First-principles data

Q: What does r2SCAN+rVV10 give for a C atom (in C2H6Si; bonded to 3 H and Si; one of 2 alike) of reacted SiHMe3 (split into C2H6Si (on Ru), H (on Ru) and CH3 (on Ru)) on bare RuAl(110) (coverage 1.00 per nm²) (remark: other products may be lower)?
A: The length of the C–H bond is 1.09 Å, the length of the C–Si bond is 1.89 Å and the z − z(top heavy atom of the adsorbate-free surface) is 3.3 Å.

Q: What does r2SCAN+rVV10 give for a C atom (in C2H5S; bonded to 2 H, C and S) of the adsorbed product of the step OH* + EtSH → SEt* + H2O on hydroxylated monoclinic HfO2 (-111) facet with 2.3 terminal OH and 2.3 μ-OH groups per nm² (coverage 0.76 per nm²) (remark: the product may have lower forms)?
A: The length of the C–H bond is 1.09 Å, the bond length d(C-C) is 1.52 Å, the length of the C–S bond is 1.83 Å and the z − z(top heavy atom of the adsorbate-free surface) is 1.3 Å.

Q: What does r2SCAN+rVV10 give for a surface C atom (bonded to 3 H, and to F of the adsorbate; 0.9 Å below the adsorbate-free surface's top heavy atom) beside reacted XeF2 (split into Xe (with no bond to the surface), F (on Si) and CH3F (with CH3 from the slab, with no bond to the surface)) on (101) surface of α-cristobalite SiO2 bearing 2.4 trimethylsiloxy and 2.4 OH groups per square nanometer (coverage 0.61 per nm²) (remark: one of several forms of this termination; other products may be lower)?
A: The length of the C–H bond is 1.09 Å and the C–F bond length to the adsorbate is 1.41 Å.

Task: estimate the r2SCAN+rVV10 result for a C atom (bonded to H and 2 C; one of 5 alike) of intact adsorbed aniline on (2×2)-O/Ru(0001) (0.25 ML, hcp hollow) (coverage 0.99 per nm²).
Answer: length of the C–H bond 1.08 Å, bond length d(C-C) 1.39 Å and z − z(top heavy atom of the adsorbate-free surface) 2.9 Å